{"compound": "Fr4Zn2Cd2SbAs3", "space_group": "Imm2", "method": "DFT (PBEsol)", "density [g/cm³]": 6.387, "mean distance to the nearest neighbour [Å]": 3.003, "lattice constant a [Å]": 4.493, "lattice constant b [Å]": 23.63, "lattice constant c [Å]": 7.806, "mean distance from As to its 3 nearest neighbours [Å]": 2.573}
{"compound": "Mg12Zn2In3Ga", "space_group": "P-6", "method": "SevenNet-0 (machine-learned potential)", "bulk modulus [GPa]": 41}
{"compound": "magnesium yttrium platinum germanide MgY2Pt3Ge4", "space_group": "P-4m2", "system": "neutral missing Y atom (v_Y), vs. pure elements, 30 atoms/cell", "method": "MS-B86bl", "remark": "doubtful: it includes the strain energy of another functional's geometry", "formation energy [eV]": 4.51}
{"compound": "CaPdCd", "space_group": "Pnma", "system": "(010) surface, 8.6 Å film", "method": "r2SCAN meta-GGA", "surface energy [J/m²]": 0.93}